r²SCAN run on MgSiPAs (I2_12_12_1) finished: E_form = -0.5 eV per atom